Si₂CGe in P3m1, (11-20) face, 6.8 Å thick | MACE-MPA-0 (machine-learned potential) | surface energy 0.7 J/m²
AlN in Fm-3m, (001) face, 4.0 Å thick | PBE (remark: doubtful: it includes the strain energy of another functional's geometry) | surface energy 1.2 J/m²
rhombohedral Bi, (11-20) face, 4.6 Å thick | PBE | surface energy 0.2 J/m²; vs measured: Bi (phase not stated): mean surface energy = 0.55 J/m² (523 K, approximate value)
SnIn in C2/m, (010) face, 10.2 Å thick | WC (remark: doubtful: it includes the strain energy of another functional's geometry) | surface energy 0.5 J/m²
zinc-blende GaAs, (110) face, 4.0 Å thick | PBE (remark: doubtful: it includes the strain energy of another functional's geometry) | surface energy 0.4 J/m²; vs measured: surface energy = 0.86 J/m² (zinc-blende, (110) face)
SiO2 in Cc, (010) surface, 8.8 Å film | PBE | surface energy 1.7 J/m²; vs measured: SiO2 (phase not stated): mean surface energy = 0.287 J/m² (surface free energy in vacuo)
gamma-MoC in P-6m2, (11-20) face, 4.4 Å thick | PBE | surface energy 3.4 J/m²
PtGe2 in Pnnm, (010) surface, 9.3 Å film | SevenNet-0 (machine-learned potential) | surface energy 0.8 J/m²